Computed values

| compound | symmetry | functional | energy offset between the first and second valence bands [eV] |
|---|---|---|---|
| trigonal K3YAs2O6 | P-3m1, #164 | r²SCAN | 0.77 |
| orthorhombic Ag3SbCl8 | C222, #21 | r2SCAN+rVV10 | 0.29 |